Simulation summary

crystal; space group; system; functional; remark; result
tetragonal potassium metaniobate; -; -; CAM-B3LYP; -; "calculated max. energy gap near E_F 6.021 eV; calculated E_gap (HOMO-LUMO) 6.021 eV"
iron sesquioxide; R3̄c; Be incorporated on the Fe sublattice, 12.5% Be doping; DFT (PBEsol); -; "average DOS within approximately ±0.4 eV of the Fermi level 0.648 states/eV per atom; electron spin polarization in an energy window around E_F -55.31 %; total magnetization of the cell 12 μ_B; maximum spin magnetic moment on a single atom 3.608 μ_B"
AlB2-type HfB2; P6/mmm; Br substituting for B, 1 in 16; r2SCAN meta-GGA; doubtful: the cell, or its vacuum, may be too small for this result; average DOS within approximately ±0.4 eV of the Fermi level 0.180 states/eV per atom
PdAgF4; P21/c; (001) surface, 5.6 Å film; r2SCAN meta-GGA; -; work function φ 7.2 eV